Computed values

Formula	Space group	Case	Theory	Remark	Result
In vacancy near the pseudomorphic In$_{0.5}$Ga$_{0.5}$As/InP(001) interface	-	d = 5.1 Å from interface 1 into In$_{0.5}$Ga$_{0.5}$As, NN: 4 As	HISS	one site in one model; the defect moves or rebonds away from this site; the same calculation in HSE06 missed its lab check	effective correlation energy U_eff at charge state -1 0.28 eV
alpha-alumina	R$\bar{3}$c	oxygen-site chlorine neighboring aluminum-site germanium, charge +1, spin 1/2, about C1 symmetry, nucleus: Ge with 5 O at 1.83 to 2.21 Å and 1 Cl at 2.38 Å, part of the defect and with the most spin	PBEsol on HSE06 geometries	this charge is never the stable one	⁷³Ge NQCC (eQV_zz/h) 33.6 MHz; integrated spin magnetization in the atom's Voronoi volume 0.361 electrons
the reaction Mo(CH2CHCH2)Cp(CO)2* → Mo(CH2CHCH2)Cp(CO)* + CO* on Mo(110) precovered with 4.6 O per nm²	-	1.75 nm² cell	r2SCAN+rVV10//rev-vdW-DF2	the same calculation in rev-vdW-DF2 missed its lab check on clean surfaces' barriers; any barrier to entering the layer is left out	E$_{TS}$ relative to the gas-phase reactant -4.95 eV
amorphous In-Ga-Zn oxide (In:Ga:Zn = 1:4:1)	-	O atom (bonded to 3 Ga; 2.96 Å from the defect) at interstitial H (charge +1; as a hydroxyl; nearest metals Ga at 2.4 Å, In at 2.7 Å, Ga at 3.0 Å, Zn at 3.1 Å and Ga at 3.4 Å)	HSE06 on r2SCAN geometries	such values missed their lab check; a learned potential made the glass	¹⁷O quadrupolar coupling constant C_Q 4.53 MHz
clean (110) surface of GaAs	-	Cl atom (bonded to Al, and to Ga of the surface) of intact adsorbed AlMe2Cl, coverage 0.74 × 10¹⁴ cm⁻²	r2SCAN ΔSCF on r2SCAN+rVV10 geometries	not checked against measurements	ΔBE Cl 2p3/2 vs. gaseous AlMe2Cl reference (Cl bonded to Al) -1.32 eV; initial-state part of the Cl 2p3/2 shift (relative to Cl bonded to Al in gaseous AlMe2Cl) 0.91 eV; final-state (screening) part of the Cl 2p3/2 shift (relative to Cl bonded to Al in gaseous AlMe2Cl) -2.23 eV
a-InZnO (In:Zn = 2:1)	-	Zn atom (neighbours O at 1.84, 1.88 and 1.92 Å; nearest metal Zn at 2.71 Å; 2.68 Å from the defect) at an O vacancy (charge +2; the missing O was bonded to 1 In and 3 Zn; nearest metals Zn at 1.8 Å, Zn at 2.0 Å, In at 2.7 Å, Zn at 2.7 Å and In at 3.3 Å)	r2SCAN	not checked against measurements; a learned potential made the glass; without the cell's charged background, about 0.2 eV higher per unit of positive charge; with the core hole its sign may differ	initial-state Zn 1s core-level binding energy shift relative to the Zn average in the defect-free film 0.74 eV; initial-state chemical shift of the Zn 1s XPS binding energy from the same atom's defect-free value 0.66 eV
gaseous Ta(SiCl3)(CH3)3Cl	-	-	ωB97X-D3(BJ)	-	dipole moment 3.38 D
wurtzite gallium nitride	-	gallium-site rhodium, charge -1, spin 3/2, about C3v symmetry, nucleus: Ga with 4 N at 1.90 to 1.96 Å, 3.2 Å from the atom with the most spin, mean of 3 alike	HSE06	the isotropic part lacks core polarization	⁶⁹Ga isotropic hyperfine coupling -1.00 MHz; axial hyperfine coupling constant b of ⁶⁹Ga (with A∥ = a + 2b) -0.57 MHz
MoN (molybdenum mononitride)	Pnma	nitrogen-site tin, Δμ$_{i}$ ≤ 0 and vacancy E$_{f}$ ≥ 0 as the only bounds on the rich limits, no limits from other compounds	r2SCAN	not checked against measurements; the perfect host can distort, which makes this less sure	dissolution energy of Sn from bulk Sn (Mo-rich) 8.48 eV; dissolution energy of Sn from bulk Sn (N-rich) 9.50 eV
clean Cu(110) single-crystal surface	-	ordered monolayer of the thiol C10H5F17S (R-SH → RS* + ½ H2, R = 1H,1H,2H,2H-perfluorodecyl), coverage 2.79 molecules nm⁻², 1 per surface cell	optB88-vdW on rev-vdW-DF2 geometries	this kind of calculation missed its lab check; without the metal adatoms that real thiolates bind; such changes were mostly too negative; noisy by about 0.05 eV; a thicker slab binds a little more weakly	ΔΦ 0.28 eV
rock-salt SrO with 2 Ba for Sr in 16 formula units	-	one quasi-random cell, stress-free	PBEsol	not checked against measurements	excess energy relative to 0.875 rock-salt SrO and 0.125 rock-salt BaO 23.1 meV per formula unit
Si$_{4}$O$_{5}$N$_{2}$ on (001) silicon	-	Si atom (bonded to 1 P at 2.26 Å and 3 Si at 2.36 to 2.39 Å; bonded to the added P; 2.1 Å into the Si from the interface) at a Si dangling bond (backed by three Si, a centre of the Pb family) with P in place of the Si (charge 0; 0.9 Å into the Si from the interface) in a stack	HSE06 ΔSCF	atoms' shifts narrowly missed their lab check; one small model of the interface; the frozen core made Si's shifts 12% too large in test molecules	Si 2p CLS vs. the average BE inside defect-free Si 0.41 eV
a single Ti adatom on V(110)	-	-	PBEsol	the same calculation in r2SCAN+rVV10 missed its lab check on metal adatoms	atomic adsorption energy with respect to the isolated atom (negative means binding) -5.447 eV
the reaction HI* → H* + I* on Si-terminated PtSi(011) (axes b < a < c) precovered with 6.3 I per nm²	-	1.58 nm² cell	rev-vdW-DF2	this method missed its lab check on clean surfaces' barriers; the surface itself rearranges	E$_{a}$ from the adsorbed reactant 0.80 eV; reverse barrier height, E$_{b}$,rev, from products at infinite separation on the surface 0.78 eV; E$_{TS}$ relative to the gas-phase reactant 0.55 eV
fully H-terminated Si(110) surface dosed with a further 1.6 H atoms per nm²	-	recoil ejection of H from the surface, individual trajectory of hydrogen recoiling perpendicularly outward from the very top of the slab, initial kinetic energy 3.901 eV, 1 H–Si bond to the surface, 0 K, 1.25 nm² cell	r2SCAN molecular dynamics	-	increase in potential energy at t = 2.07 fs 1.03 eV; increase in potential energy at t = 4.69 fs 2.41 eV; increase in potential energy at t = 8.47 fs 3.15 eV; increase in potential energy at t = 13.69 fs 3.46 eV
the gas-phase ligand exchange ScBr3 + Al(C2H5)3 → Sc(C2H5)Br2 + Al(C2H5)2Br	-	-	PBE0-D3(BJ)//ωB97X-D3(BJ)	not checked against measurements	Δ$_{r}$H(298 K) 18.0 kJ/mol